DFT results

Crystal, System, Theory, Remark, "lg(k/s⁻¹) for the reaction starting from the adsorbed state, 250 °C"
amorphous SiO2 film surface with an areal OH density of 4.1/nm², "reaction O-H* + Hf(NMe2)4 → O-Hf(NMe2)3* + HNMe2 (Hf(NMe2)4 = tetrakis(dimethylamido)hafnium) at a full inhibitor layer of CF3COOH (bound by CF3COOH + OH* → C2O2F3* + H2O; 3.4 per nm²), surface cell area 1.45 nm², p = 10 Pa", transition-state theory on HSE06-D3(BJ)//r2SCAN+rVV10, "not checked against measurements; from a constrained structure, not a true saddle; one patch of a glass that a learned potential made; the slab has a lower form; with estimated vibrations", 4.2
amorphous HfO2 film surface with an areal OH density of 6.7/nm², "reaction Hf(NEtMe)4 → HfC12H32N4(H)* (in which the surface's O-H bond parts, with what it took from the surface in brackets; Hf(NEtMe)4 = tetrakis(ethylmethylamido)hafnium) at a full inhibitor layer of acetylacetone (enol) (bound by Hacac + OH* → C5H7O2* + H2O; 3.3 per nm²), surface cell area 1.19 nm², p = 10 Pa", transition-state theory on optB88-vdW//r2SCAN+rVV10, not checked against measurements; crowded by its periodic images; one patch of a glass that a learned potential made; with estimated vibrations, -3.9
a-Si3N4 surface bearing 4.3 NH2 groups and 4.3 NH groups per nm², "reaction Ru(dmbd)(CO)3 → RuC9H10O3(NH2)* (in which the surface's Si-N bond parts, with what it took from the surface in brackets; Ru(dmbd)(CO)3 = tricarbonyl(2,3-dimethylbutadiene)ruthenium) at a full inhibitor layer of acetylacetone (enol) (bound by Hacac + NH2* → C5H7O2* + NH3; 3.4 per nm²), less one molecule per cell,, surface cell area 1.16 nm², p = 10 Pa", transition-state theory on ωB97M-V//r2SCAN+rVV10, not checked against measurements; its edge-sharing tetrahedra may be unusually reactive; one patch of a glass that a learned potential made; the slab has a lower form; with estimated vibrations, -6.8